First-principles data

According to Tersoff (force field), α-cristobalite SiO2 (space group P41212) (+1% uniaxial strain along [001]) has an energy relative to the unstrained cell of 0.223 meV/atom and a uniaxial stress, positive in tension of 0.477 GPa.

At the DFT-PBEsol level, Ga2InScO6 (space group P-3m1) shows a formation energy of -2.30 eV/atom.

According to DFT-PBE, AuNaSe (space group Cmme) has a formation energy of -0.53 eV/atom.

At the vdW-DF level, a 2D sheet of AuBiSnTe4 (remark: doubtful) shows a work function of 4.72 eV.

At the PBE+D3(BJ) level, ordered WS1.5Se0.5 (space group P3m1) (under biaxial strain of +1.2% in the (0001) plane) shows an energy relative to the unstrained cell of 4.415 meV/atom and a mean in-plane stress, positive in tension of 3.296 GPa.

According to PET-MAD-S 1.6 (machine-learned potential), ordered ZnS0.5Se0.5 (space group P-4m2) has a volume of 21.1 Å³/atom.

At the r2SCAN+rVV10 level, a 2D sheet of ordered GeSe0.5Te0.5 (+1% in-plane uniaxial strain perpendicular to the shortest lattice vector) shows a calculated band gap of 0.71 eV.

At the DFT-PBEsol level, Al11Ta2Ti3 (space group P4mm) (+2.4% [100] uniaxial strain) shows a volume of 15.8 Å³/atom.